Computed values

compound; system; method; remark; shortest bond length between an Cl atom of the adsorbate and an Ti atom of the surface [Å]
Cl2 on the unpassivated, Ti-terminated (111) surface of TiN; coverage 1.08 per nm², reacted: split into 2 × Cl (on Ti), 1 Cl-Cl bond opened; RPBE; the slab's magnetism is unchecked; 2.54